Simulation summary

At the r2SCAN+rVV10 level, the reaction Cl* + SiH3* → SiH3Cl (ligand's removal by a reducing agent's fragment; following SiH3Cl → SiH3* + Cl*; the grafted Si is bonded to three Cu of the surface) on clean Cu(111) (surface cell area 0.88 nm²) shows a TS distance between the Si and Cl atoms that become bonded of 2.69 angstrom, a length of the shortest of 3 scissile Si–Cu bonds in the TS geometry of 2.29 angstrom, a TS bond length r(Si–Cu), longest of 3 bonds broken in the reaction of 2.46 angstrom, a length of the shortest of 3 scissile Cl–Cu bonds in the TS geometry of 2.28 angstrom, a TS bond length r(Cl–Cu), longest of 3 bonds broken in the reaction of 3.48 angstrom and a transition-state interatomic distance of the H–Cu bond broken in the reaction of 1.66 angstrom.